1. hexagonal Ag2Y2GeSi (P-6m2, hexagonal): r2SCAN absorption of a small sphere in water (400 to 700 nm) 20 μm²/μm³, absorption of a small sphere in water (700 to 1350 nm) 3.9 μm²/μm³
2. orthorhombic potassium nickel phosphate (Pna21, orthorhombic): r2SCAN+U Neel temperature 15 K, mean field temperature 27 K, Curie Weiss temperature -19 K, magnon bandwidth 7.8 meV, fastest magnon speed 2.4 km/s, slowest magnon speed 1.9 km/s
3. monoclinic Ag2RhBa2 (C2/m, monoclinic): r2SCAN absorption of a small sphere in water (400 to 700 nm) 20 μm²/μm³, absorption of a small sphere in water (700 to 1350 nm) 6.7 μm²/μm³
4. cubic Al2YLa (Fm-3m, cubic): r2SCAN wavelength (dip in reflectance) 520 nm, reflectance (dip in reflectance) 59 %
5. La6GeP2Se3 (C2/m): r2SCAN+rVV10 volume 28.5 Å³ per atom
6. WPd2Ag (P4/mmm): r2SCAN electrons per atom (filled shells, W 5d) 4.9, band centre from the Fermi level (filled shells, W 5d) -2.97 eV, electrons per atom (filled shells, Pd 4d) 9.2, band centre from the Fermi level (filled shells, Pd 4d) -3.42 eV, electrons per atom (filled shells, Ag 4d) 9.8, band centre from the Fermi level (filled shells, Ag 4d) -4.48 eV
7. tetragonal Fe5V4Ta (P4/mmm, tetragonal): r2SCAN volume 13.0 Å³ per atom
8. tetragonal ordered ScGa0.2Al0.8 (P4/mmm, tetragonal): r2SCAN formation energy -0.50 eV per atom
9. rutile GeO2 (P42/mnm): r2SCAN mean electron effective mass 0.27 electron masses
10. monoclinic PdBa4P (C2/m, monoclinic): r2SCAN+rVV10 net magnetic moment 0.10 μB per atom
11. hexagonal IrMg2Ge (P63/mmc, hexagonal): r2SCAN states at the Fermi level 0.26 per eV per atom
12. monoclinic Sb2OTe2 (C2/m, monoclinic), 121Sb Mössbauer spectroscopy: r2SCAN+rVV10 mean isomer shift against InSb -5.11 mm/s
13. monoclinic NpSrLi2Cl8 (P2/m, monoclinic): r2SCAN+U mean Bader charge (Li) 0.92 e, mean Bader charge (Sr) 1.65 e, mean Bader charge (Np) 2.37 e, mean Bader charge (Cl) -0.73 e
14. tetragonal Zn3Pd4Sr2Ge (P-4m2, tetragonal): r2SCAN unscreened plasma energy of free electrons 4.17 eV, least unscreened plasma energy over polarisations 2.72 eV, lowest plasmon 11.14 eV, plasmonic quality −ε1/ε2 at 633 nm 0.82, sunlight absorbed by an opaque piece 33 %, daylight through a 10 nm film 35 %
15. Y8Mg (Fmmm): r2SCAN mean Bader charge (Y) 0.19 e, mean Bader charge (Mg) -0.85 e
16. tetragonal PaLi4S5 (I4/m, tetragonal): r2SCAN site moments (Pa) -0.04 μB
17. triclinic PaRbCl14 (P1, triclinic): r2SCAN+rVV10 energy above hull 127 meV/atom, cohesive energy 2.75 eV/atom, density 2.91 g/cm³, formation energy with spin-orbit coupling -1.124 eV/atom
18. monoclinic IrSb3S6 (P21/m, monoclinic): r2SCAN+rVV10 shifted to the HSE06 gap refractive index at long wavelengths 3.44, electronic permittivity 11.8, refractive index at 589 nm 4.08, birefringence at long wavelengths 0.437, birefringence at 589 nm 0.617, onset of direct absorption at 1 per μm 1.49 eV
19. rhombohedral Rh4FeGe2 (R-3m, rhombohedral): r2SCAN site moments (Fe) 3.33 μB
20. hexagonal AlCu (P-6m2, hexagonal): r2SCAN absorption of a small sphere in water (400 to 700 nm) 8.8 μm²/μm³, absorption of a small sphere in water (700 to 1350 nm) 2.9 μm²/μm³
21. rhombohedral NiBa4O6 (R-3c, rhombohedral): HSE06 computed band gap 2.51 eV
22. monoclinic Nb3BiO9 (P21/m, monoclinic): r2SCAN electrons per atom (filled shells, O 2p) 4.9, band centre from the valence band top (filled shells, O 2p) -2.54 eV
23. Rb2NaMnF6 (I4/mmm): GW (G0W0@r2SCAN) computed least direct gap 4.89 eV, computed band gap with spin-orbit coupling 4.84 eV, distance between the two spins' valence tops 3.18 eV, distance between the two spins' conduction bottoms 1.69 eV, quasiparticle weight at valence top 0.76, quasiparticle weight at conduction bottom 0.74
24. orthorhombic CrTiB3 (Cmcm, orthorhombic): r2SCAN resistivity times mean free path along worst axis 19.4 ×10⁻¹⁶ Ω m²